[ωB97M-V/SMD//B3LYP-D4] tin silicate model compound Si(OH)₃-OSn(OH)₃ undergoing H₃PO₄-facilitated Si–O hydrolysis in water, 1 M etchant, 3 more waters treated explicitly, associative channel (remark: this method missed its lab check; the metal has fewer neighbors than in many solids, so may react far more easily than its film; the metal may hold too few waters; forms with a further bridge, which can be much lower, were left out): Gibbs energy of activation at 25 °C taken as the largest increase from the reactants or any preceding minimum = 68.9 kJ/mol, lg(k/s⁻¹) per bond from Eyring theory at 25 °C and c(etchant) = 1 mol/L = 0.7